Simulation summary

[LDA (CP2K, on a learned potential's structure)] (202̄3) grain boundary in Ru with O at interstitial sites 1 and 2: RA = 0.964 fΩ m²
[LDA (CP2K, on a learned potential's structure, mesh ang: 28, transmission mesh ang: 130)] (101̄3) grain boundary in ruthenium containing a monovacancy at its compressed site: RA = 0.558 fΩ m²
[r2SCAN (CP2K, on a learned potential's structure, mesh ang: 28, transmission mesh ang: 130)] Σ = 19 (116) grain boundary in W with Cl inserted into cavity 1: RA = 1.679 fΩ m²
[r2SCAN (our DFT code, mesh ang: 32, transmission mesh ang: 130)] Σ19(331) boundary in cobalt with fluorine replacing the host atom at the spacious site: RA = 1.543 fΩ m²
[r2SCAN (our DFT code, on a learned potential's structure, mesh ang: 28, transmission mesh ang: 130)] C-doped Cu Σ3(111) grain boundary (interstitial site 1, 2-fold supercell): RA = 0.611 fΩ m²
[r2SCAN (CP2K, on a learned potential's structure, mesh ang: 28, transmission mesh ang: 130)] Σ27(552) grain boundary in Mo (second configuration): RA = 0.841 fΩ m²
[r2SCAN (our DFT code, on a learned potential's structure, cutoff ev: 520, mesh ang: 28, transmission mesh ang: 130)] Σ5 (310) grain boundary in copper with sulfur replacing the host atom at the spacious site: RA = 0.899 fΩ m²
[r2SCAN (our DFT code, on a learned potential's structure)] Σ17(410) grain boundary in Cu with C in hole 1 and O in hole 3 and C for its roomy atom: RA = 1.250 fΩ m²
[LDA (CP2K, on a learned potential's structure)] (213̄0) Ru GB with C solute in interstitial void 2: RA = 0.702 fΩ m²
[r2SCAN (our DFT code, on a learned potential's structure, lead ang: 30, mesh ang: 28, transmission mesh ang: 130)] a Σ3(111) grain boundary in Mo with C in hole 1: RA = 1.134 fΩ m²
[r2SCAN (CP2K, on a learned potential's structure, mesh ang: 28, transmission mesh ang: 130)] Rh Σ5(210) grain boundary with substitutional N at the tight site: RA = 0.453 fΩ m²
[r2SCAN (our DFT code, on a learned potential's structure, cutoff ev: 520, mesh ang: 32, transmission mesh ang: 130)] O-segregated Σ5(310) boundary in Mo (interstitial position 1): RA = 1.017 fΩ m²